Calculated properties

compound & system & theory & remark & core-level C 1s binding-energy shift (relative to C bonded to 3 H and Al in gaseous Al2Me6) [eV] \\
\hline
α-cristobalite SiO₂(101) surface with 4.9 single silanol groups per nm² & C atom (bonded to 3 H and Al; one of 5 alike) of intact adsorbed Al2Me6, coverage 0.61 per nm² & PBEsol ΔSCF on r2SCAN+rVV10 geometries & not checked against measurements; partly dissociated, with a bond stretched by over 18% & -0.55 \\